Simulation summary

Compound & Symmetry & Case & Theory & WF [eV] \\
\hline
bilayer Ruddlesden-Popper Mo$_{2}$Sr$_{3}$O$_{7}$ (101) & - & - & DFT-r2SCAN & 1.63 \\
monoclinic GaNi$_{2}$As (011) & P2$_{1}$/c, no. 14 & spin-paired calculation & DFT-r2SCAN & 4.72 \\
tetragonal Co$_{4}$TaTi$_{5}$ (105) & P4/mmm, no. 123 & - & DFT-r2SCAN & 4.19 \\
cubic TlNi$_{6}$Pr$_{12}$ (100) & Im$\bar{3}$, no. 204 & different cut, spin-unpolarized & DFT-r2SCAN & 3.10 \\
Fe13Ge2 & P-1 & (1-21) surface & DFT-r2SCAN & 4.69 \\
tetragonal Th$_{5}$Nd (103) & P4/mmm, no. 123 & - & DFT-r2SCAN & 3.55 \\
CaIrO3 & Cmcm & (011) surface & DFT-r2SCAN & 4.93 \\
hexagonal Sn$_{3}$CuZr$_{5}$ (11$\bar{2}$0) & P6$_{3}$/mcm, no. 193 & - & DFT-r2SCAN & 4.20 \\
orthorhombic Sn$_{3}$Se$_{4}$ (100) & Cmmm, no. 65 & - & r²SCAN+rVV10 & 4.44 \\
tetragonal FeSb$_{2}$O$_{6}$ (110) & P4$_{2}$/mnm, no. 136 & - & DFT-r2SCAN & 5.71 \\
orthorhombic NiTiSi (201) & Pnma, no. 62 & spin-paired calculation & DFT-r2SCAN & 4.18 \\
orthorhombic NiSc$_{3}$C$_{4}$ (112) & Immm, no. 71 & spin-paired calculation & DFT-r2SCAN & 3.38 \\